DFT results

* Ba3(AsO4)2 (R-3m): r²SCAN Pugh's ratio B/G 2.14, speed of longitudinal sound waves 4.76 km/s, speed of sound (transverse waves) 2.55 km/s, vm 2.85 km/s, Debye temperature 338 K, minimum lattice thermal conductivity κ_min 0.87 W/m·K
* GdRu4Sn6 (I-42m): r²SCAN (remark: metallic, and in good metals electrons carry most of the heat) Pugh's ratio B/G 2.07, speed of longitudinal sound waves 4.84 km/s, speed of sound (transverse waves) 2.63 km/s, vm 2.93 km/s, Debye temperature 316 K, minimum lattice thermal conductivity κ_min 0.74 W/m·K
* Mn3B (I-4): r²SCAN (remark: metallic, and in good metals electrons carry most of the heat) Pugh's ratio B/G 1.14, speed of longitudinal sound waves 6.36 km/s, speed of sound (transverse waves) 4.05 km/s, vm 4.45 km/s, Debye temperature 611 K, minimum lattice thermal conductivity κ_min 1.7 W/m·K
* Mg4RhIrSi2 (P-6m2): r²SCAN (remark: metallic, and in good metals electrons carry most of the heat) Pugh's ratio B/G 1.52, speed of longitudinal sound waves 6.03 km/s, speed of sound (transverse waves) 3.57 km/s, vm 3.96 km/s, Debye temperature 461 K, minimum lattice thermal conductivity κ_min 1.1 W/m·K
* ZrNb3 (Immm): r²SCAN (remark: metallic, and in good metals electrons carry most of the heat) Pugh's ratio B/G 4.69, speed of longitudinal sound waves 4.81 km/s, speed of sound (transverse waves) 1.96 km/s, vm 2.22 km/s, Debye temperature 247 K, minimum lattice thermal conductivity κ_min 0.68 W/m·K [measured: Nb0.75Zr0.25 (alloy, bcc, Im-3m): Debye temperature 246 K (calorimetric)]
* Sr3Au3Al2 (Cmcm): r²SCAN (remark: metallic, and in good metals electrons carry most of the heat) Pugh's ratio B/G 2.45, speed of longitudinal sound waves 3.04 km/s, speed of sound (transverse waves) 1.56 km/s, vm 1.75 km/s, Debye temperature 176 K, minimum lattice thermal conductivity κ_min 0.39 W/m·K
* Na7Co2O6 (Cc): r2SCAN+U Pugh's ratio B/G 2.32, speed of longitudinal sound waves 5.18 km/s, speed of sound (transverse waves) 2.71 km/s, vm 3.03 km/s, Debye temperature 373 K, minimum lattice thermal conductivity κ_min 1.0 W/m·K
* Ca2Rh4ZnSb3 (P-4m2): r²SCAN (remark: metallic, and in good metals electrons carry most of the heat) Pugh's ratio B/G 3.76, speed of longitudinal sound waves 4.48 km/s, speed of sound (transverse waves) 1.98 km/s, vm 2.24 km/s, Debye temperature 245 K, minimum lattice thermal conductivity κ_min 0.63 W/m·K
* TiNbMoRh (P4mm): r²SCAN (remark: metallic, and in good metals electrons carry most of the heat) Pugh's ratio B/G 3.23, speed of longitudinal sound waves 5.76 km/s, speed of sound (transverse waves) 2.70 km/s, vm 3.04 km/s, Debye temperature 361 K, minimum lattice thermal conductivity κ_min 0.99 W/m·K
* 1:2 ordered perovskite Ba3NiNb2O9: r2SCAN+U Pugh's ratio B/G 1.78, speed of longitudinal sound waves 6.34 km/s, speed of sound (transverse waves) 3.60 km/s, vm 4.00 km/s, Debye temperature 499 K, minimum lattice thermal conductivity κ_min 1.3 W/m·K
* C11H13NO (P21): r2SCAN+rVV10 Pugh's ratio B/G 2.02, speed of longitudinal sound waves 3.76 km/s, speed of sound (transverse waves) 2.05 km/s, vm 2.29 km/s, Debye temperature 334 K, minimum lattice thermal conductivity κ_min 1.0 W/m·K
* HfZrCo2Zn (Imm2): r²SCAN (remark: metallic, and in good metals electrons carry most of the heat) Pugh's ratio B/G 2.77, speed of longitudinal sound waves 4.77 km/s, speed of sound (transverse waves) 2.36 km/s, vm 2.65 km/s, Debye temperature 315 K, minimum lattice thermal conductivity κ_min 0.84 W/m·K